DFT results

DFT-r2SCAN run on amorphous In-Zn oxide (In:Zn = 1:2), O atom (bonded to 2 In and 2 Zn; 2.85 Å from the defect) at an O vacancy holding one H (charge -1; as H on metal; the missing O was bonded to 4 Zn; nearest metals Zn at 1.8 Å, Zn at 1.8 Å, Zn at 2.0 Å, Zn at 2.1 Å and Zn at 2.9 Å) (remark: not checked against measurements; a learned potential made the glass; it may ionize in a larger cell; metals trap two of the electrons, and in HSE06 such forms are almost never as stable as charge +1; without the cell's charged background, about 0.2 eV higher per unit of positive charge; with the core hole its sign may differ) finished: initial-state contribution to the O 1s binding energy shift from the average over O atoms in the defect-free film = 0.22 eV, initial-state O 1s core-level binding energy shift relative to the same atom in the defect-free structure = 0.05 eV
DFT-r2SCAN run on amorphous InGaZnO4 (cooled at 3 K/ps), O atom (bonded to 1 Ga and 3 Zn; 3.31 Å from the defect) at an O vacancy with one H 2.4 Å away (charge -1; as H on metal; the missing O was bonded to 2 Ga and 1 Zn; the metals nearest to the vacant site are Zn at 1.4 Å, Ga at 1.4 Å, Ga at 2.0 Å, Zn at 3.4 Å and Zn at 3.7 Å) (remark: not checked against measurements; a learned potential made the glass; it may ionize in a larger cell; metals trap two of the electrons, and in HSE06 such forms are almost never as stable as charge +1; without the cell's charged background, about 0.2 eV higher per unit of positive charge; with the core hole its sign may differ) finished: initial-state contribution to the O 1s binding energy shift from the average over O atoms in the defect-free film = 0.15 eV, initial-state O 1s core-level binding energy shift relative to the same atom in the defect-free structure = -0.18 eV
DFT-r2SCAN run on amorphous In-Zn oxide (In:Zn = 1:3), O atom (bonded to 4 Zn; 3.90 Å from the defect) at an O vacancy (charge +2; the missing O was bonded to 1 In and 3 Zn; nearest metals Zn at 2.1 Å, Zn at 2.1 Å, In at 2.5 Å, Zn at 2.8 Å and In at 3.3 Å) (remark: not checked against measurements; a learned potential made the glass; without the cell's charged background, about 0.2 eV higher per unit of positive charge; with the core hole its sign may differ) finished: initial-state contribution to the O 1s binding energy shift from the average over O atoms in the defect-free film = 0.07 eV, initial-state O 1s core-level binding energy shift relative to the same atom in the defect-free structure = -0.01 eV
DFT-r2SCAN run on a-In–Ga–Zn–O with cation ratio In:Ga:Zn = 3:1:2, O atom (bonded to 2 In and 2 Ga; 2.82 Å from the defect) at interstitial H (charge +1; as a hydroxyl; nearest metals In at 2.5 Å, Ga at 2.5 Å, In at 2.6 Å, In at 2.7 Å and Zn at 2.8 Å) (remark: not checked against measurements; a learned potential made the glass; without the cell's charged background, about 0.2 eV higher per unit of positive charge; with the core hole its sign may differ) finished: initial-state contribution to the O 1s binding energy shift from the average over O atoms in the defect-free film = 0.04 eV, initial-state O 1s core-level binding energy shift relative to the same atom in the defect-free structure = -0.06 eV
DFT-r2SCAN run on amorphous In-Zn oxide (In:Zn = 5:1), O atom (bonded to 4 In; 3.39 Å from the defect) at interstitial H (charge -1; as H on metal; nearest metals In at 1.8 Å, In at 1.9 Å, Zn at 2.2 Å, Zn at 3.5 Å and In at 3.5 Å) (remark: not checked against measurements; a learned potential made the glass; usually not the lowest form at this charge; without the cell's charged background, about 0.2 eV higher per unit of positive charge; with the core hole its sign may differ) finished: initial-state contribution to the O 1s binding energy shift from the average over O atoms in the defect-free film = -0.20 eV, initial-state O 1s core-level binding energy shift relative to the same atom in the defect-free structure = 0.23 eV
DFT-r2SCAN run on amorphous Ga-Zn-O with Ga:Zn = 2:1, O atom (bonded to 3 Ga; 2.94 Å from the defect) at an O vacancy holding one H (charge +1; as H on metal; the missing O was bonded to 3 Ga; nearest metals Ga at 1.6 Å, Ga at 2.2 Å, Ga at 2.7 Å, Zn at 3.2 Å and Ga at 3.5 Å) (remark: not checked against measurements; a learned potential made the glass; without the cell's charged background, about 0.2 eV higher per unit of positive charge; with the core hole its sign may differ) finished: initial-state contribution to the O 1s binding energy shift from the average over O atoms in the defect-free film = 0.30 eV, initial-state O 1s core-level binding energy shift relative to the same atom in the defect-free structure = -0.07 eV
DFT-r2SCAN run on amorphous In-Ga-Zn oxide (In:Ga:Zn = 3:2:1), O atom (bonded to 1 In and 2 Ga; 2.66 Å from the defect) at an O vacancy holding one H (charge +1; as H on metal; the missing O was bonded to 1 In, 1 Ga and 2 Zn; nearest metals In at 2.0 Å, Zn at 2.1 Å, Zn at 2.3 Å, Ga at 2.5 Å and In at 3.6 Å) (remark: not checked against measurements; a learned potential made the glass; includes a lasting rearrangement of the glass; without the cell's charged background, about 0.2 eV higher per unit of positive charge; with the core hole its sign may differ) finished: initial-state contribution to the O 1s binding energy shift from the average over O atoms in the defect-free film = 0.38 eV, initial-state O 1s core-level binding energy shift relative to the same atom in the defect-free structure = 0.32 eV
DFT-r2SCAN run on amorphous Ga-Zn-O with Ga:Zn = 1:1, O atom (bonded to 2 Ga and 1 Zn; 3.81 Å from the defect) at interstitial H (charge -1; as a hydroxyl; nearest metals Ga at 2.5 Å, Zn at 2.6 Å, Zn at 2.7 Å, Ga at 2.7 Å and Ga at 3.6 Å) (remark: not checked against measurements; a learned potential made the glass; metals trap two of the electrons; includes a lasting rearrangement of the glass; without the cell's charged background, about 0.2 eV higher per unit of positive charge; with the core hole its sign may differ) finished: initial-state contribution to the O 1s binding energy shift from the average over O atoms in the defect-free film = -0.28 eV, initial-state O 1s core-level binding energy shift relative to the same atom in the defect-free structure = -0.46 eV
DFT-r2SCAN run on amorphous form of Ga2O3, O atom (bonded to 3 Ga; 3.62 Å from the defect) at an O vacancy (charge +2; the missing O was bonded to 3 Ga; nearest metals Ga at 1.4 Å, Ga at 2.0 Å, Ga at 2.3 Å, Ga at 2.7 Å and Ga at 3.3 Å) (remark: not checked against measurements; a learned potential made the glass; without the cell's charged background, about 0.2 eV higher per unit of positive charge; with the core hole its sign may differ) finished: initial-state contribution to the O 1s binding energy shift from the average over O atoms in the defect-free film = -0.02 eV, initial-state O 1s core-level binding energy shift relative to the same atom in the defect-free structure = -0.29 eV
DFT-r2SCAN run on a-In–Ga–Zn–O with cation ratio In:Ga:Zn = 3:1:1, O atom (bonded to 2 In and 1 Zn; 2.97 Å from the defect) at an O vacancy (charge 0; the missing O was bonded to 3 In and 1 Zn; nearest metals In at 2.0 Å, In at 2.1 Å, Zn at 2.5 Å, In at 2.7 Å and Zn at 2.9 Å) (remark: not checked against measurements; a learned potential made the glass; it may ionize in a larger cell; with the core hole its sign may differ) finished: initial-state contribution to the O 1s binding energy shift from the average over O atoms in the defect-free film = 0.03 eV, initial-state O 1s core-level binding energy shift relative to the same atom in the defect-free structure = -0.04 eV
DFT-r2SCAN run on amorphous In-Ga-Zn oxide (In:Ga:Zn = 1:2:1), O atom (bonded to 1 In, 1 Ga and 1 Zn; 2.54 Å from the defect) at interstitial H (charge -1; as H on metal; nearest metals Zn at 1.6 Å, Ga at 1.9 Å, Ga at 3.0 Å, Ga at 3.1 Å and Ga at 3.2 Å) (remark: not checked against measurements; a learned potential made the glass; usually not the lowest form at this charge; without the cell's charged background, about 0.2 eV higher per unit of positive charge; with the core hole its sign may differ) finished: initial-state contribution to the O 1s binding energy shift from the average over O atoms in the defect-free film = -0.50 eV, initial-state O 1s core-level binding energy shift relative to the same atom in the defect-free structure = -0.39 eV
DFT-r2SCAN run on amorphous In-Ga-O with In:Ga = 2:1, O atom (bonded to 4 In; 3.65 Å from the defect) at interstitial H (charge +1; as a hydroxyl; nearest metals In at 2.5 Å, In at 2.5 Å, In at 2.8 Å, In at 3.0 Å and In at 3.1 Å) (remark: not checked against measurements; a learned potential made the glass; without the cell's charged background, about 0.2 eV higher per unit of positive charge; with the core hole its sign may differ) finished: initial-state contribution to the O 1s binding energy shift from the average over O atoms in the defect-free film = 0.19 eV, initial-state O 1s core-level binding energy shift relative to the same atom in the defect-free structure = 0.07 eV
DFT-r2SCAN run on amorphous In-Ga-O with In:Ga = 1:5, O atom (bonded to 1 In and 2 Ga; 2.76 Å from the defect) at an O vacancy (charge 0; the missing O was bonded to 3 Ga; nearest metals Ga at 1.5 Å, Ga at 1.6 Å, Ga at 2.3 Å, In at 3.5 Å and Ga at 3.7 Å) (remark: not checked against measurements; a learned potential made the glass; with the core hole its sign may differ) finished: initial-state contribution to the O 1s binding energy shift from the average over O atoms in the defect-free film = 0.04 eV, initial-state O 1s core-level binding energy shift relative to the same atom in the defect-free structure = -0.21 eV
DFT-r2SCAN run on amorphous Ga-Zn-O with Ga:Zn = 1:5, O atom (bonded to 1 Ga and 3 Zn; 3.05 Å from the defect) at an O vacancy (charge +2; the missing O was bonded to 1 Ga and 2 Zn; nearest metals Zn at 2.0 Å, Zn at 2.7 Å, Ga at 2.7 Å, Zn at 2.8 Å and Zn at 3.0 Å) (remark: not checked against measurements; a learned potential made the glass; includes a lasting rearrangement of the glass; without the cell's charged background, about 0.2 eV higher per unit of positive charge; with the core hole its sign may differ) finished: initial-state contribution to the O 1s binding energy shift from the average over O atoms in the defect-free film = 0.12 eV, initial-state O 1s core-level binding energy shift relative to the same atom in the defect-free structure = 0.26 eV
DFT-r2SCAN run on amorphous In-Ga-Zn oxide (In:Ga:Zn = 2:3:1), O atom (bonded to 2 In and 2 Ga; to 1 In and 2 Ga without the defect; 2.95 Å from the defect) at an O vacancy holding one H (charge -1; as H on metal; the missing O was bonded to 3 In; nearest metals In at 1.8 Å, In at 2.3 Å, In at 2.5 Å, Zn at 2.9 Å and Ga at 3.0 Å) (remark: not checked against measurements; a learned potential made the glass; metals trap two of the electrons, and in HSE06 such forms are almost never as stable as charge +1; without the cell's charged background, about 0.2 eV higher per unit of positive charge; with the core hole its sign may differ) finished: initial-state contribution to the O 1s binding energy shift from the average over O atoms in the defect-free film = -0.18 eV, initial-state O 1s core-level binding energy shift relative to the same atom in the defect-free structure = 0.26 eV
DFT-r2SCAN run on amorphous Ga-Zn-O with Ga:Zn = 5:1, O atom (bonded to 3 Ga; 3.94 Å from the defect) at interstitial H (charge -1; as a hydroxyl; nearest metals Ga at 2.4 Å, Ga at 2.5 Å, Ga at 2.8 Å, Ga at 3.0 Å and Ga at 3.2 Å) (remark: not checked against measurements; a learned potential made the glass; metals trap two of the electrons; includes a lasting rearrangement of the glass; without the cell's charged background, about 0.2 eV higher per unit of positive charge; with the core hole its sign may differ) finished: initial-state contribution to the O 1s binding energy shift from the average over O atoms in the defect-free film = -0.87 eV, initial-state O 1s core-level binding energy shift relative to the same atom in the defect-free structure = -0.22 eV
DFT-r2SCAN run on a-In–Ga–Zn–O with cation ratio In:Ga:Zn = 2:1:2, O atom (bonded to 3 In and 1 Zn; 3.46 Å from the defect) at interstitial H (charge -1; as a hydroxyl; nearest metals Zn at 2.4 Å, Zn at 2.5 Å, In at 2.7 Å, In at 2.9 Å and In at 3.0 Å) (remark: not checked against measurements; a learned potential made the glass; it may ionize in a larger cell; metals trap two of the electrons, and in HSE06 such forms are almost never as stable as charge +1; includes a lasting rearrangement of the glass; without the cell's charged background, about 0.2 eV higher per unit of positive charge; with the core hole its sign may differ) finished: initial-state contribution to the O 1s binding energy shift from the average over O atoms in the defect-free film = -0.20 eV, initial-state O 1s core-level binding energy shift relative to the same atom in the defect-free structure = -0.05 eV
DFT-r2SCAN run on amorphous Ga-Zn-O with Ga:Zn = 1:2, O atom (bonded to 1 Ga and 3 Zn; 3.19 Å from the defect) at an O vacancy holding one H (charge +1; as H on metal; the missing O was bonded to 4 Zn; nearest metals Zn at 1.7 Å, Zn at 2.0 Å, Zn at 2.2 Å, Zn at 2.7 Å and Zn at 3.2 Å) (remark: not checked against measurements; a learned potential made the glass; without the cell's charged background, about 0.2 eV higher per unit of positive charge; with the core hole its sign may differ) finished: initial-state contribution to the O 1s binding energy shift from the average over O atoms in the defect-free film = 0.27 eV, initial-state O 1s core-level binding energy shift relative to the same atom in the defect-free structure = 0.08 eV
DFT-r2SCAN run on amorphous In-Ga-Zn oxide (In:Ga:Zn = 1:1:4), O atom (bonded to 2 In and 2 Zn; 2.75 Å from the defect) at an O vacancy (charge 0; the missing O was bonded to 1 In and 2 Zn; nearest metals Zn at 1.6 Å, Zn at 1.7 Å, In at 1.8 Å, Zn at 2.8 Å and In at 3.0 Å) (remark: not checked against measurements; a learned potential made the glass; with the core hole its sign may differ) finished: initial-state contribution to the O 1s binding energy shift from the average over O atoms in the defect-free film = 0.08 eV, initial-state O 1s core-level binding energy shift relative to the same atom in the defect-free structure = -0.01 eV
DFT-r2SCAN run on a-In–Ga–Zn–O with cation ratio In:Ga:Zn = 2:1:3, O atom (bonded to 2 In and 2 Zn; 3.13 Å from the defect) at interstitial H (charge +1; as a hydroxyl; nearest metals In at 2.5 Å, In at 2.6 Å, Ga at 2.6 Å, Zn at 2.7 Å and In at 2.7 Å) (remark: not checked against measurements; a learned potential made the glass; without the cell's charged background, about 0.2 eV higher per unit of positive charge; with the core hole its sign may differ) finished: initial-state contribution to the O 1s binding energy shift from the average over O atoms in the defect-free film = 0.50 eV, initial-state O 1s core-level binding energy shift relative to the same atom in the defect-free structure = 0.16 eV
DFT-r2SCAN run on amorphous In-Ga-O with In:Ga = 1:1, O atom (bonded to 2 In and 1 Ga; 2.94 Å from the defect) at interstitial H (charge -1; as a hydroxyl; nearest metals Ga at 2.3 Å, Ga at 2.5 Å, In at 2.6 Å, Ga at 2.6 Å and In at 2.9 Å) (remark: not checked against measurements; a learned potential made the glass; metals trap two of the electrons, and in HSE06 such forms are almost never as stable as charge +1; includes a lasting rearrangement of the glass; without the cell's charged background, about 0.2 eV higher per unit of positive charge; with the core hole its sign may differ) finished: initial-state contribution to the O 1s binding energy shift from the average over O atoms in the defect-free film = -0.30 eV, initial-state O 1s core-level binding energy shift relative to the same atom in the defect-free structure = -0.54 eV
DFT-r2SCAN run on a-In–Ga–Zn–O with cation ratio In:Ga:Zn = 5:1:6, O atom (neighbours Zn at 1.87 Å (which has 4 O), In at 2.04 Å (5 O), In at 2.16 Å (6 O); 2.88 Å from the defect) at an O vacancy holding one H (charge -1; as H on metal; the missing O was bonded to 3 In and 1 Ga; nearest metals In at 2.2 Å, In at 2.6 Å, Ga at 2.7 Å, In at 2.8 Å and In at 3.3 Å) (remark: not checked against measurements; a learned potential made the glass; it may ionize in a larger cell; metals trap two of the electrons, and in HSE06 such forms are almost never as stable as charge +1; without the cell's charged background, about 0.2 eV higher per unit of positive charge; with the core hole its sign may differ) finished: initial-state contribution to the O 1s binding energy shift from the average over O atoms in the defect-free film = -1.15 eV, initial-state O 1s core-level binding energy shift relative to the same atom in the defect-free structure = -1.32 eV
DFT-r2SCAN run on a-In–Ga–Zn–O with cation ratio In:Ga:Zn = 4:1:1, O atom (bonded to 2 In and 1 Zn; to 2 In and 1 Ga without the defect; 1.54 Å from the defect) at an O vacancy (charge +2; the missing O was bonded to 2 In and 1 Zn; nearest metals Zn at 1.9 Å, In at 1.9 Å, In at 2.3 Å, In at 3.1 Å and In at 3.2 Å) (remark: not checked against measurements; a learned potential made the glass; without the cell's charged background, about 0.2 eV higher per unit of positive charge; with the core hole its sign may differ) finished: initial-state contribution to the O 1s binding energy shift from the average over O atoms in the defect-free film = -0.17 eV, initial-state O 1s core-level binding energy shift relative to the same atom in the defect-free structure = 0.09 eV
DFT-r2SCAN run on amorphous In-Zn-O with In:Zn = 1:1, O atom (bonded to 1 In and 3 Zn; 3.22 Å from the defect) at an O vacancy (charge 0; the missing O was bonded to 2 In and 2 Zn; nearest metals Zn at 1.7 Å, In at 1.8 Å, In at 2.1 Å, Zn at 2.3 Å and Zn at 3.0 Å) (remark: not checked against measurements; a learned potential made the glass; with the core hole its sign may differ) finished: initial-state contribution to the O 1s binding energy shift from the average over O atoms in the defect-free film = 0.47 eV, initial-state O 1s core-level binding energy shift relative to the same atom in the defect-free structure = 0.13 eV
DFT-r2SCAN run on amorphous In-Ga-O with In:Ga = 1:2, O atom (bonded to 1 In and 2 Ga; to 2 In and 2 Ga without the defect; 3.74 Å from the defect) at an O vacancy (charge 0; the missing O was bonded to 2 In and 1 Ga; nearest metals In at 1.8 Å, Ga at 1.8 Å, In at 2.5 Å, Ga at 3.6 Å and Ga at 3.6 Å) (remark: not checked against measurements; a learned potential made the glass; with the core hole its sign may differ) finished: initial-state contribution to the O 1s binding energy shift from the average over O atoms in the defect-free film = -0.70 eV, initial-state O 1s core-level binding energy shift relative to the same atom in the defect-free structure = -0.28 eV
DFT-r2SCAN run on amorphous In-Zn-O with In:Zn = 1:5, O atom (bonded to 1 In and 3 Zn; 3.36 Å from the defect) at an O vacancy (charge 0; the missing O was bonded to 2 In and 2 Zn; nearest metals In at 1.5 Å, Zn at 2.0 Å, In at 2.5 Å, Zn at 2.5 Å and Zn at 3.3 Å) (remark: not checked against measurements; a learned potential made the glass; includes a lasting rearrangement of the glass; with the core hole its sign may differ) finished: initial-state contribution to the O 1s binding energy shift from the average over O atoms in the defect-free film = 0.02 eV, initial-state O 1s core-level binding energy shift relative to the same atom in the defect-free structure = 0.06 eV
DFT-r2SCAN run on a-In–Ga–Zn–O with cation ratio In:Ga:Zn = 5:1:3, O atom (bonded to 2 In and 1 Zn; 3.67 Å from the defect) at interstitial H (charge +1; as a hydroxyl; nearest metals Ga at 2.5 Å, In at 2.6 Å, In at 2.6 Å, In at 2.9 Å and In at 3.1 Å) (remark: not checked against measurements; a learned potential made the glass; without the cell's charged background, about 0.2 eV higher per unit of positive charge; with the core hole its sign may differ) finished: initial-state contribution to the O 1s binding energy shift from the average over O atoms in the defect-free film = -0.71 eV, initial-state O 1s core-level binding energy shift relative to the same atom in the defect-free structure = 0.36 eV
DFT-r2SCAN run on amorphous In-Ga-O with In:Ga = 3:1, O atom (bonded to 1 In and 2 Ga; 2.80 Å from the defect) at an O vacancy holding one H (charge +1; as H on metal; the missing O was bonded to 3 In and 1 Ga; nearest metals Ga at 1.8 Å, In at 2.2 Å, In at 2.3 Å, In at 2.8 Å and Ga at 3.4 Å) (remark: not checked against measurements; a learned potential made the glass; without the cell's charged background, about 0.2 eV higher per unit of positive charge; with the core hole its sign may differ) finished: initial-state contribution to the O 1s binding energy shift from the average over O atoms in the defect-free film = -0.21 eV, initial-state O 1s core-level binding energy shift relative to the same atom in the defect-free structure = 0.07 eV
DFT-r2SCAN run on a-In–Ga–Zn–O with cation ratio In:Ga:Zn = 10:1:1, O atom (bonded to 4 In; 3.20 Å from the defect) at an O vacancy holding two H (charge 0; as two H on metals; the missing O was bonded to 2 In and 1 Ga; nearest metals In at 1.8 Å, In at 2.1 Å, Ga at 2.9 Å, In at 3.2 Å and In at 3.5 Å) (remark: not checked against measurements; a learned potential made the glass; with the core hole its sign may differ) finished: initial-state contribution to the O 1s binding energy shift from the average over O atoms in the defect-free film = 0.20 eV, initial-state O 1s core-level binding energy shift relative to the same atom in the defect-free structure = 0.16 eV
PBEsol on HSE06 geometries run on amorphous HfO2 film on amorphous InGa3Zn2O8, model's only O atom bonded to two Ga and two Hf in the amorphous HfO2 in a stack (remark: atoms' shifts narrowly missed their lab check; one small model of the interface) finished: initial-state O 1s binding energy minus the mean value inside amorphous HfO2 = 0.48 eV
DFT-r2SCAN run on a-In–Ga–Zn–O with cation ratio In:Ga:Zn = 2:1:1, O atom (bonded to 2 In, 1 Ga and 1 Zn; 4.00 Å from the defect) at an O vacancy with one H 2.2 Å away (charge -1; as H on metal; the missing O was bonded to 1 In and 2 Ga; the metals nearest to the vacant site are Ga at 1.0 Å, Ga at 1.8 Å, In at 2.7 Å, In at 3.0 Å and Zn at 3.4 Å) (remark: not checked against measurements; a learned potential made the glass; metals trap two of the electrons, and in HSE06 such forms are almost never as stable as charge +1; without the cell's charged background, about 0.2 eV higher per unit of positive charge; with the core hole its sign may differ) finished: initial-state contribution to the O 1s binding energy shift from the average over O atoms in the defect-free film = 0.02 eV, initial-state O 1s core-level binding energy shift relative to the same atom in the defect-free structure = -0.48 eV